compound  symmetry  case  theory  remark  result
URe3C  Pm-3m  (111) surface  DFT-r2SCAN  -  surface energy 2.65 J/m2
Pt2InSe3  R-3m  -  r2SCAN+rVV10  -  density 8.95 g/cm³; energy above competing phases 57 meV/atom; cohesive energy 4.29 eV/atom
SrAg  Cmcm  -  DFT-r2SCAN  -  calculated band gap 0.00 eV
Hg4I  P6/mmm  -  r2SCAN+rVV10, from the optical spectrum  -  plasma energy of the free electrons 4.68 eV
Y4PtGa12  Im-3m  -  DFT-PBEsol  -  mean linear thermal expansion at 300 K in the full quasi-harmonic approximation by PBEsol 16.1 10⁻⁶/K; share of the other modes' expansion at 300 K that stiffening modes cancel, by PBEsol 0.0 %; mismatch with 21 × 10⁻⁶/K of the mean linear thermal expansion at 300 K by PBEsol 6.2 10⁻⁶/K
Ba2ZrTiO6  Fm-3m  -  r2SCAN+rVV10  -  net moment 0.00 μB/atom
LiCrTeSe  R3m  -  r2SCAN+rVV10  -  volume 20.8 Å³/atom
CsAsO2  Ama2  -  r2SCAN+rVV10  -  calculated band gap 3.86 eV
AcBiNb2O8  C2  -  DFT-r2SCAN  without LO-TO splitting  top optical phonon 766 cm-1
beta-MoB2  -  -  DFT-r2SCAN  -  width of the hyperbolic range of photon energy 0.00 eV; chroma C* 4; lightness L* 74; redness a* 0.00; yellowness b* 4; least plasma energy over polarisations 5.58 eV
ZrBr2  P-3m1  -  DFT-PBE  -  calculated band gap 0.00 eV
SnGeOF2  C2/m  -  rev-vdW-DF2  -  volume 18.0 Å³/atom